Computed values

[HSE06] polar orthorhombic (space group No. 29) ZrO2 with Ge on 6.25% of cation sites and uncompensated V_O on 1.56% of the O sublattice, no applied stress, one SQS realization with cell contents Zr30Ge2O63 (remark: not checked against measurements): bulk modulus (Voigt–Reuss–Hill average) = 187 GPa, polycrystalline shear modulus in the Hill approximation = 93 GPa
[r2SCAN] polar orthorhombic (Pca21) HfO2 with Si on 6.25% of the cation sites, with the dopants filling adjacent cation planes in turn, normal to the polar phase's c axis, stress-free, Hf30Si2O64 cell (remark: not checked against measurements; uncertain, as one strain is very soft): bulk modulus (Voigt–Reuss–Hill average) = 191 GPa, polycrystalline shear modulus in the Hill approximation = 89 GPa
[r²SCAN+rVV10] tetragonal (P42/nmc) HfO2 co-doped with 6.25 at.% Ba and 6.25 at.% Mo (cation basis), no applied stress, one SQS realization with cell contents Hf28Ba2Mo2O64 (remark: not checked against measurements; the tetragonal cell is distorted, and is tetragonal only on average): bulk modulus (Voigt–Reuss–Hill average) = 193 GPa, polycrystalline shear modulus in the Hill approximation = 49 GPa
[r²SCAN+rVV10] tetragonal (P42/nmc) ZrO2 with Nb on 6.25% of the cation sites and N on 3.12% of the anion sites, stress-free, one quasi-random Zr30Nb2O62N2 cell (remark: not checked against measurements): bulk modulus (Voigt–Reuss–Hill average) = 180 GPa, polycrystalline shear modulus in the Hill approximation = 66 GPa
[r²SCAN+rVV10] B-doped polar orthorhombic Hf0.5Zr0.5O2 (Pca2₁) with B on 6.25% of cation sites and charge-compensating vacancies on 1.56% of O sites, no applied stress, one SQS realization with cell contents Hf15Zr15B2O63 (remark: not checked against measurements; uncertain, as one strain is very soft): bulk modulus (Voigt–Reuss–Hill average) = 200 GPa, polycrystalline shear modulus in the Hill approximation = 92 GPa
[r²SCAN+rVV10] P21/c ZrO2 with 12.5% of the cations replaced by Ce, no applied stress, one SQS realization with cell contents Zr28Ce4O64 (remark: not checked against measurements): bulk modulus (Voigt–Reuss–Hill average) = 166 GPa, polycrystalline shear modulus in the Hill approximation = 45 GPa
[r²SCAN+rVV10] P42/nmc-phase Hf0.5Zr0.5O2 whose cation sites are 6.25% Ba and whose O sites are 3.12% vacant, the vacancies compensating the dopant, no applied stress, one SQS realization with cell contents Hf15Zr15Ba2O62 (remark: not checked against measurements; the tetragonal cell is distorted, and is tetragonal only on average): bulk modulus (Voigt–Reuss–Hill average) = 187 GPa, polycrystalline shear modulus in the Hill approximation = 59 GPa
[r2SCAN] polar orthorhombic (Pca21) Hf0.5Zr0.5O2 with Ca on 6.25% of the cation sites and compensating vacancies on 3.12% of the O sites, stress-free, one quasi-random Hf15Zr15Ca2O62 cell (remark: not checked against measurements): bulk modulus (Voigt–Reuss–Hill average) = 203 GPa, polycrystalline shear modulus in the Hill approximation = 97 GPa
[HSE06] polar orthorhombic (Pca21) Hf0.5Zr0.5O2 with Fe on 12.5% of the cation sites and compensating vacancies on 3.12% of the O sites, stress-free, one quasi-random Hf14Zr14Fe4O62 cell (remark: not checked against measurements): bulk modulus (Voigt–Reuss–Hill average) = 180 GPa, polycrystalline shear modulus in the Hill approximation = 84 GPa
[LDA] Ni-doped polar orthorhombic ZrO2 (Pca2₁) with Ni on 6.25% of cation sites and charge-compensating vacancies on 3.12% of O sites, no applied stress, one SQS realization with cell contents Zr30Ni2O62 (remark: not checked against measurements; the gap is narrow, which makes responses unsure): bulk modulus (Voigt–Reuss–Hill average) = 207 GPa, polycrystalline shear modulus in the Hill approximation = 85 GPa
[PBEsol] B-doped polar orthorhombic HfO2 (Pca2₁) with B on 6.25% of cation sites and charge-compensating vacancies on 1.56% of O sites, no applied stress, one SQS realization with cell contents Hf30B2O63 (remark: not checked against measurements): bulk modulus (Voigt–Reuss–Hill average) = 198 GPa, polycrystalline shear modulus in the Hill approximation = 96 GPa
[PBEsol] Fe-doped polar orthorhombic Hf0.5Zr0.5O2 (Pca2₁) with Fe on 6.25% of cation sites and charge-compensating vacancies on 1.56% of O sites, no applied stress, one SQS realization with cell contents Hf15Zr15Fe2O63 (remark: not checked against measurements): bulk modulus (Voigt–Reuss–Hill average) = 187 GPa, polycrystalline shear modulus in the Hill approximation = 95 GPa